Calculated properties

[r²SCAN+rVV10] AuCuIn4 in I422, #97 (remark: doubtful: it includes the strain energy of another functional's geometry): formation enthalpy = -0.11 eV/atom
[r²SCAN+rVV10] Pb2GeSn in R-3m, #166 (remark: doubtful: it includes the strain energy of another functional's geometry): formation enthalpy = 0.22 eV/atom
[r²SCAN+D3(BJ)] Y3InS6 in R3, #146 (remark: doubtful: it includes the strain energy of another functional's geometry): formation enthalpy = -2.06 eV/atom
[SOGGA] TaNb2Au6Ga3 in Cmmm: formation enthalpy = -0.16 eV/atom